{"formula": "C10H17AuCuN6O", "sg": "P-1", "xc": "r2SCAN+rVV10", "magnitude of e²qQ/h at the O site [MHz]": 6.65, "position of the highest-frequency peak in the oxygen NQR spectrum [MHz]": 1.78}
{"formula": "HoHg3", "sg": "P63/mmc", "xc": "r2SCAN", "bulk modulus K [GPa]": 72}
{"formula": "Ca3La2Ge4", "sg": "P2_1/c", "xc": "r2SCAN", "calculated Eg [eV]": 0.30}
{"formula": "Ag2AuTe3", "sg": "Immm", "xc": "r2SCAN", "Ag 4d electron count per atom (filled states)": 9.8, "Ag 4d-band center vs. EF (occupied states) [eV]": -4.50, "Au 5d electron count per atom (filled states)": 9.6, "Au 5d-band center vs. EF (occupied states) [eV]": -4.63, "Te 5s electron count per atom (filled states)": 1.9, "Te 5s-band center vs. EF (occupied states) [eV]": -11.50}